| Formula | Symmetry | Case | Method | Thermoelectric power factor (PF) anisotropy ratio, best/worst axis, with hole doping optimized for the best axis (AMSET, T = 600 K) | Peak p-type ZT at 600 K with an assumed lattice thermal conductivity | Deformation potential E_def of the valence band [eV] | Optical dielectric constant (AMSET input) |
|---|---|---|---|---|---|---|---|
| BiSr4NTe | P4/nmm | temperature: 600, carriers: holes, doping: 19 | r2SCAN meta-GGA | 12.2 | 0.20 | 1.3 | 7.0 |